## the reaction HCHO* → HCO* + H* on Mo(110) precovered with 1.1 PhMe per nm², 1.75 nm² cell
RPBE//rev-vdW-DF2 results
remark: any barrier to entering the layer is left out
energy of the transition state relative to the gas-phase reactant: -1.14 eV

## reaction Co(CO)3(NO)* → Co(CO)3* + NO* on Co/Si-terminated CoSi(100) precovered with 12.8 H per nm², 1.17 nm² surface supercell
r²SCAN+rVV10//rev-vdW-DF2 results
remark: the same calculation in rev-vdW-DF2 missed its lab check on clean surfaces' barriers; the layer rearranges into a higher form than its reference, and a lower one may exist; only an estimate, as no saddle converged; the slab's lower magnetic state isn't used; further bonds break past the saddle
energy of the transition state relative to the gas-phase reactant: -0.14 eV